Calculated properties

Formula  Space group  System  Functional  Result
Cu5Ga  Cmmm  (001)-plane biaxial strain: +2%  PET-OMat-S (machine-learned potential)  energy relative to the unstrained structure 2.868 meV atom⁻¹; average in-plane normal stress (+ tensile, − compressive) 1.759 GPa
ZnGa2SiAs4  I-42m  (100)-plane biaxial strain: -1%  r2SCAN  energy relative to the unstrained structure 1.790 meV atom⁻¹; average in-plane normal stress (+ tensile, − compressive) -1.314 GPa
1T-SnSe2  P-3m1  +2.25% shear strain between [11-20] and [0001]  LDA  energy relative to the unstrained structure 0.423 meV atom⁻¹; σ_shear 0.230 GPa
ZrSHCl  R3m  +1.2% uniaxial deformation along [1-100]  rVV10  energy relative to the unstrained structure 1.122 meV atom⁻¹; axial stress under uniaxial loading (tensile positive) 1.717 GPa